DFT results

Crystal  Symmetry  Case  Functional  Remark  Result
amorphous oxide with a metal composition of In:Ga:Zn = 1:3:2  -  Zn atom (neighbours O at 1.88, 1.91 and 2.20 Å; nearest metal Ga at 2.74 Å; 4.56 Å from the defect) at an O vacancy holding one H (charge 0; as H on metal; the missing O was bonded to 3 Ga; nearest metals Ga at 1.9 Å, Ga at 1.9 Å, Ga at 2.5 Å, Ga at 3.3 Å and Ga at 3.3 Å)  HSE06 on r2SCAN geometries  a learned potential made the glass; this form is never the stable one in HSE06  net s spin on the atom (in its PAW sphere) 0.040 electrons; net p spin on the atom (in its PAW sphere) 0.045 electrons; net d spin on the atom (in its PAW sphere) 0.014 electrons
F-loss channel forming WO2⁻ in DEA to gaseous WO2F  -  -  CCSD(T)//ωB97X-D3(BJ)  not checked against measurements; some of this molecule's thresholds have a large triples correction; spin-contaminated  thermochemical threshold energy at 0 K 4.08 eV
bare W(100)  -  one impact of a neutral 8 eV He atom, incident along the normal, on a line that passes 1.19 Å from W at the top and 1.11 Å from W 1.5 Å below the top, slab at 0 K, depths below the host's highest atom, negative above it  r2SCAN molecular dynamics  one trajectory, not a mean  kinetic energy of the slab (at 24 fs) 0.17 eV; kinetic energy of the slab (at 33.9 fs) 0.33 eV; kinetic energy of the slab (at 46.2 fs) 0.36 eV; kinetic energy of the slab (at 56.7 fs) 0.27 eV; kinetic energy of the slab (at 63.5 fs) 0.21 eV; kinetic energy of the slab (at 108.7 fs) 0.15 eV
monoclinic HfO2  P21/c  interstitial Au, charge 0, spin 1/2, about C1 symmetry, nucleus: O with 3 Hf at 2.03 to 2.16 Å, 2.71 Å from the atom with the most spin  DD-PBE0 on HSE06 geometries  this charge is never the stable one  isotropic ¹⁷O hyperfine coupling a -14.9 MHz; axial ¹⁷O hyperfine coupling b (A∥ = a + 2b) -8.44 MHz; quadrupole coupling eQVzz/h of ¹⁷O -0.84 MHz; net spin on the atom (in its Voronoi cell) 0.059 electrons
a-InGaO (In:Ga = 1:1)  -  In atom (bonded to 5 O at 2.08 to 2.19 Å), melt-quench model no. 1, without defects  LAK on r2SCAN geometries  such values missed their lab check, which had only other elements; a learned potential made the glass  quadrupole coupling C_Q of ¹¹⁵In 232 MHz
IGZO  P2/m, #10  point defect Se_O, ordered cation arrangement, O site bonded to 2 Ga and 2 Zn at 2.03 Å on average, net magnetization 0 μB (q = +2), 1 μB (q = +1)  HISS  one charge is never the lowest (negative U); such values missed their lab check  relaxation energy (charge +2, from the geometry of charge +1) 2.20 eV
N on O's site in amorphous In-Ga-Zn oxide (In:Ga:Zn = 4:1:1)  -  at an O site originally bonded to Ga at 2.07 Å, In at 2.18 Å, In at 2.19 Å, In at 2.20 Å  HISS  a learned potential made the glass; not checked against measurements, and a related check on crystals missed; one site in one model  reaction energy of filling the O vacancy (negative if favourable) (from ½N2, charge +2 when empty and -1 when filled, Fermi level at the conduction band minimum) 0.99 eV
La7Pt3  P63mc, #186  relaxed using the r2SCAN functional  HSE06 + Boltzmann transport with a constant mean free path  the same calculation in r2SCAN missed its lab check; the mean Hall coefficient's sign depends on the scattering that is assumed  ordinary weak-field Hall coefficient at 295 K (negative if electron-like) (field along a) 7.20 ×10⁻¹⁰ m³/C; ordinary weak-field Hall coefficient at 295 K (negative if electron-like) (field along c) -17.6 ×10⁻¹⁰ m³/C; ordinary weak-field Hall coefficient at 295 K (negative if electron-like) (averaged over directions) -1.07 ×10⁻¹⁰ m³/C
methylated amorphous SiO2 (a model of SiOCH), with 2.8 Si-CH3 and 1.4 OH per nm²  -  tetrakis(ethylmethylamido)hafnium adsorbed, 1.45 nm² cell, gas at 10 Pa  transition-state theory on r2SCAN+rVV10  not checked against measurements; one patch of a glass that a learned potential made; the slab may have a lower form  log10 of the equilibrium fractional coverage by the intact molecule, ignoring reactions (250 °C) -6.7
amorphous oxide with a metal composition of In:Ga:Zn = 1:4:1  -  O atom (neighbours Ga at 1.87 Å (which has 5 O), Ga at 1.93 Å (4 O), In at 2.15 Å (6 O); 2.85 Å from the defect) at an O vacancy (charge +1; the missing O was bonded to 1 In, 2 Ga and 1 Zn; nearest metals Ga at 1.8 Å, In at 2.3 Å, Zn at 2.7 Å, Ga at 2.8 Å and Zn at 3.2 Å)  r²SCAN  a learned potential made the glass; this form is never the stable one in HSE06  net s spin on the atom (in its PAW sphere) 0.008 electrons; net p spin on the atom (in its PAW sphere) 0.042 electrons
MoOCl4* → MoCl4* + O* on Mo(110) already carrying 5.3 × 10¹⁴ Cl adatoms/cm²  -  in-plane cell area 1.12 nm²  harmonic transition-state theory on RPBE//rev-vdW-DF2  the saddle has no imaginary mode on a rigid slab; the layer rearranges into a higher form than its reference, and a lower one may exist; the barrier may be too low, as DFT didn't follow the whole path  log10 of the reaction probability per collision from the gas (300 °C, if the layer doesn't block it) 0.0
wurtzite AlN with Sc on 25% of the cation sites  -  (0001) film at -2% biaxial strain, one quasi-random Al36Sc12N48 cell  r2SCAN+rVV10  -  mean Born effective charge of Al (perpendicular to c) 2.60 e; mean Born effective charge of Al (along c) 2.71 e; mean Born effective charge of Sc (perpendicular to c) 3.01 e; mean Born effective charge of Sc (along c) 3.18 e; mean Born effective charge of N (perpendicular to c) -2.70 e; mean Born effective charge of N (along c) -2.83 e